Hf at the Σ11 (332) symmetric tilt grain boundary about [11̄0] in bcc Mo, 1 solute atom per 0.93 nm² / r2SCAN meta-GGA (remark: this method missed its lab check) / solute binding energy at the most stable site relative to a substitutional site in bulk Mo, negative if bound -0.61 eV